## clean, unfunctionalized surface of amorphous HfO2, tetrakis(dimethylamido)hafnium adsorbed on a full inhibitor layer of aniline (bound by aniline → C6H6N* + H*; 1.7 per nm²), less one molecule per cell,, supercell area 1.19 nm², p_gas = 10 Pa
transition-state theory on r2SCAN+rVV10 results
remark: not checked against measurements; one patch of a glass that a learned potential made; the reference layer relaxed to a lower form; with estimated vibrations
log10 of the equilibrium fractional coverage by the intact molecule, ignoring reactions (250 °C): 0.0